DFT results

one-shot HSE06 on r2SCAN+rVV10 orbitals and geometries gives a free-standing (001) slab of monoclinic (P21/c) ZrO$_2$ with 6 cation layers (2 × 1 lateral supercell, no passivation, Nb_Zr ×1 and N_O ×1 per 54 Å² cell, dopants in the second cation plane) (remark: not checked against measurements) a solution energy (taking up monoclinic NbON and giving off monoclinic ZrO2) of 0.323 eV per Nb. r2SCAN on r2SCAN+rVV10 geometries gives a free-standing (001) film of 6 cation layers cut from monoclinic (P21/c) HfO2 (2×1 cell, bare, doped with 1 Nb for Hf and 1 N for O per 53 Å² cell, dopants in the second cation layer) (remark: not checked against measurements) a solution energy (taking up monoclinic NbON and giving off monoclinic HfO2) of 0.445 eV per Nb and a change on doping in the vacuum-level step (face near the dopants minus far face) of -0.15 eV.